Calculated properties

lanthanum tin iodide (La2SnI2) in #164 by r2SCAN+rVV10 shifted to the HSE06 gap → calculated offset of the absorption onset above the band gap 0.24 eV, direct absorption onset at α = 10 μm⁻¹ 0.77 eV, coefficient of direct absorption for 589 nm light 19 per μm, η_max of an ideal 0.5 μm thick solar cell (direct transitions only) 9.5 %
calcium gallium antimonide (CaGaSb) in #62 by r2SCAN+rVV10 shifted to the HSE06 gap → calculated offset of the absorption onset above the band gap 0.39 eV, direct absorption onset at α = 10 μm⁻¹ 1.45 eV, coefficient of direct absorption for 589 nm light 37 per μm, η_max of an ideal 0.5 μm thick solar cell (direct transitions only) 8.5 %
lithium cerium iodide (LiCe2I6) in #2 by r2SCAN+rVV10 shifted to the HSE06 gap → calculated offset of the absorption onset above the band gap 0.16 eV, direct absorption onset at α = 10 μm⁻¹ 4.30 eV, coefficient of direct absorption for 589 nm light 3.7 per μm, η_max of an ideal 0.5 μm thick solar cell (direct transitions only) 22.2 %
Ba3Sr2As3 in P63/mcm by r2SCAN+rVV10 shifted to the HSE06 gap → calculated offset of the absorption onset above the band gap 0.51 eV, direct absorption onset at α = 10 μm⁻¹ 1.90 eV, coefficient of direct absorption for 589 nm light 11 per μm, η_max of an ideal 0.5 μm thick solar cell (direct transitions only) 12.2 %
LiSe6Te2Tl3 in #12 by r2SCAN+rVV10 shifted to the HSE06 gap → calculated offset of the absorption onset above the band gap 0.30 eV, direct absorption onset at α = 10 μm⁻¹ 1.07 eV, coefficient of direct absorption for 589 nm light 87 per μm, η_max of an ideal 0.5 μm thick solar cell (direct transitions only) 7.4 %
ordered Cs2Rb0.5Na0.5Bi in #187 by r2SCAN+rVV10 shifted to the HSE06 gap → calculated offset of the absorption onset above the band gap 0.55 eV, direct absorption onset at α = 10 μm⁻¹ 1.39 eV, coefficient of direct absorption for 589 nm light 32 per μm, η_max of an ideal 0.5 μm thick solar cell (direct transitions only) 2.7 %
cesium praseodymium terbium telluride (Cs3Pr2TbTe6) in #12 by r2SCAN+rVV10 shifted to the HSE06 gap (remark: 4f levels left out) → calculated offset of the absorption onset above the band gap 0.73 eV, direct absorption onset at α = 10 μm⁻¹ 2.72 eV, coefficient of direct absorption for 589 nm light 0.00 per μm, η_max of an ideal 0.5 μm thick solar cell (direct transitions only) 7.2 %
rubidium indium molybdenum fluoride (RbIn2MoF8) in #12 by r2SCAN+U shifted to the HSE06 gap → calculated offset of the absorption onset above the band gap 0.17 eV, direct absorption onset at α = 10 μm⁻¹ 2.81 eV, coefficient of direct absorption for 589 nm light 0.00 per μm, η_max of an ideal 0.5 μm thick solar cell (direct transitions only) 10.8 %
cesium nickel vanadium selenide (Cs2NiVSe4) in #15 by r2SCAN+rVV10 shifted to the HSE06 gap → calculated offset of the absorption onset above the band gap 0.23 eV, direct absorption onset at α = 10 μm⁻¹ 2.79 eV, coefficient of direct absorption for 589 nm light 1.3 per μm, η_max of an ideal 0.5 μm thick solar cell (direct transitions only) 18.6 %
thallium lead magnesium oxide (Tl2PbMgO6) in #146 by r2SCAN shifted to the HSE06 gap → calculated offset of the absorption onset above the band gap 0.45 eV, direct absorption onset at α = 10 μm⁻¹ 2.49 eV, coefficient of direct absorption for 589 nm light 5.4 per μm, η_max of an ideal 0.5 μm thick solar cell (direct transitions only) 21.9 %
lithium strontium neptunium selenide (Li2SrNpSe4) in #10 by r2SCAN shifted to the HSE06 gap → calculated offset of the absorption onset above the band gap 0.29 eV, direct absorption onset at α = 10 μm⁻¹ 2.53 eV, coefficient of direct absorption for 589 nm light 1.2 per μm, η_max of an ideal 0.5 μm thick solar cell (direct transitions only) 17.4 %
cesium cadmium palladium bromide (CsCdPdBr6) in #5 by r2SCAN+rVV10 shifted to the HSE06 gap → calculated offset of the absorption onset above the band gap 0.09 eV, direct absorption onset at α = 10 μm⁻¹ 2.53 eV, coefficient of direct absorption for 589 nm light 0.00 per μm, η_max of an ideal 0.5 μm thick solar cell (direct transitions only) 13.9 %